Si, nearest-neighbor F_{i}–V_{Si} pair, charge 0, spin 1/2, about Cs symmetry, nucleus: Si with 4 Si at 2.36 Å, 5.85 Å from the atom with the most spin, mean of 2 alike by r2SCAN on HSE06 geometries → net spin on the atom (in its Voronoi cell) 0.018 electrons